Computed values

decomposition of Mo(PF$_3$)$_6$* to Mo(PF$_3$)$_5$* + PF$_3$* on t-MoSi$_2$(112) with Si termination and a precoverage of 2.4 Cl/nm², lateral cell area: 1.65 nm² by rev-vdW-DF2 => d$_{TS}$(Mo-P), breaking bond 4.06 Å, imaginary frequency of the transition state (magnitude, rigid slab) 34 1/cm, total net Bader charge of the adsorbed species in the TS geometry -0.18 e, ZPE correction to the forward barrier -0.05 eV
the reaction Mo(NH2)(PF3)5* → Mo(NH2)(PF3)4* + PF3* on Mo/N-terminated β-Mo2N(001) by rev-vdW-DF2 => d$_{TS}$(Mo-P), breaking bond 2.96 Å, imaginary frequency of the transition state (magnitude, rigid slab) 122 1/cm, total net Bader charge of the adsorbed species in the TS geometry -0.99 e, ZPE correction to the forward barrier -0.04 eV